| crystal | symmetry | system | functional | result |
|---|---|---|---|---|
| Li$_{4}$Ge$_{2}$O$_{5}$ | Cm, #8 | spin-restricted | HSE06 | volume per atom 11.4 Å³ per atom |
| 2H-WSe$_{2}$ | - | $\mathrm{Ta_{W}}$ defect | the study of a defect (r2SCAN+rVV10, against HSE06's band edges) | defect formation energy (DFE) with E$_{F}$ at the center of the band gap, under defect-favoring growth conditions -0.41 eV |
| BaAl$_{4}$S$_{7}$ | Pmn2$_{1}$, #31 | (210) face | r2SCAN | surface formation energy 0.62 J m⁻² |
| ZnInAlS$_{4}$ | P2$_{1}$/m, #11 | - | r2SCAN+rVV10 | formation enthalpy -1.01 eV atom⁻¹ |